Calculated properties

| compound | case | theory | mean in-plane tensile surface stress [N/m] |
|---|---|---|---|
| mitscherlichite (K2CuCl4·2H2O) | (101) surface, H-terminated, with Cl beneath | DFT (r2SCAN) | 0.4 |